{"compound": "α-cristobalite SiO2(101) terminated by 4.9 non-geminal single silanol groups per nm²", "system": "reaction O-Ta(NMe2)4* + NH3 → O-Ta(NH2)(NMe2)3* + HNMe2 (co-reactant's ligand exchange; following O-H* + Ta(NMe2)5 → O-Ta(NMe2)4* + HNMe2; the grafted Ta is bonded to one O of the surface), 1.63 nm² cell", "method": "RPBE//r2SCAN+rVV10", "remark": "r2SCAN+rVV10 missed its lab check on barriers; a barrierless path may exist; a lower path may exist; the saddle may be that of another motion", "barrier height referenced to the adsorbed state [eV]": 0.49, "TS energy vs. separated reactants [eV]": 0.55, "reverse barrier relative to an intermediate state [eV]": 0.62, "energetic span of the reaction path, desorption included (largest rise from any state to a later one) [eV]": 0.55}